Simulation summary

[B2GP-PLYP-D3(BJ)//ωB97X-D3(BJ)] gas-phase dissociative electron attachment e⁻ + RuCpCl(CO) → RuCp(CO) + Cl⁻ (remark: not checked against measurements): thermochemical reaction threshold ΔE(0 K) = 0.66 eV
[ωB97M-V//PBE0-D3(BJ)] gas-phase reaction NbOCl3 → NbOCl2 + Cl (remark: not checked against measurements): ΔH_298K of reaction = 429.8 kJ mol⁻¹
[PBEsol ΔSCF on r2SCAN+rVV10 geometries] hydroxyl-covered monoclinic ZrO2(-111) with a bridging OH density of 4.5 × 10¹⁴ cm⁻², N atom (in C6H4N3; bonded to 2 N, and to Zr of the surface) of reacted benzotriazole (split into C6H4N3 (on Zr) and H (on O)), θ = 0.75 nm⁻² (remark: not checked against measurements; other products may be lower): core-level N 1s binding-energy shift (relative to N bonded to 2 N in gaseous benzotriazole) = -1.12 eV
[LAK on r2SCAN geometries] amorphous In2O3, In atom (with a share of the trapped electrons; neighbours O at 2.09, 2.14, 2.14 and 2.47 Å; nearest metal In at 3.04 Å; 4.18 Å from the defect) at interstitial H (charge -1; as a hydroxyl; nearest metals In at 2.3 Å, In at 2.6 Å, In at 2.7 Å, In at 2.8 Å and In at 3.0 Å) (remark: such values missed their lab check, which had only other elements; a learned potential made the glass; it may ionize in a larger cell; metals trap two of the electrons, and in HSE06 such forms are almost never as stable as charge +1; includes a lasting rearrangement of the glass; the sign means little, as η is near 1): QCC C_Q for In-115 = -224 MHz, quadrupole asymmetry parameter η = 0.89
[r2SCAN] IrSi (Pnma), H_{i}, most favorable site neglecting zero-point motion, H coordination: 2 Ir + 2 Si: smallest ħω of the three localized H modes in a rigid host lattice = 62 meV, intermediate ħω of the three localized H modes in a rigid host lattice = 125 meV, highest of the three localised-mode energies of hydrogen (frozen host) = 142 meV
[LAK on r2SCAN geometries] amorphous In-Ga-Zn-O (In:Ga:Zn = 2:1:1), Zn atom (bonded to 4 O; 3.89 Å from the defect) at an O vacancy (charge 0; the missing O was bonded to 2 In and 1 Ga; nearest metals Ga at 1.6 Å, In at 1.9 Å, In at 2.6 Å, Zn at 2.7 Å and Zn at 2.9 Å) (remark: such values missed their lab check; a learned potential made the glass): ⁶⁷Zn C_Q = -25.0 MHz
[PBE0-D3(BJ)/SMD//B3LYP-D4 with no outer waters and a literature proton hydration energy] [Fe(C6H5N3)(H2O)5]²⁺(aq) ⇌ [Fe(C6H4N3)(H2O)5]⁺(aq) + H⁺(aq), ligand, in any protonation state: benzotriazole (remark: the same calculation in ωB97M-V/SMD missed its lab check; the method's mean absolute error on like measurements is 4.1 log units): ionisation constant pKa at 25 °C = 7.0
[r2SCAN] amorphous InGaZnO4, O atom (bonded to 2 In and 1 Zn; 3.00 Å from the defect) at interstitial H (charge -1; as a hydroxyl; nearest metals Zn at 2.4 Å, Zn at 2.4 Å, Zn at 2.5 Å, In at 2.7 Å and Ga at 2.8 Å) (remark: such values missed their lab check; a learned potential made the glass; metals trap two of the electrons, and in HSE06 such forms are almost never as stable as charge +1; includes a lasting rearrangement of the glass): electric quadrupole coupling constant C_Q of the O-17 nucleus = 4.85 MHz, quadrupole asymmetry parameter η = 0.28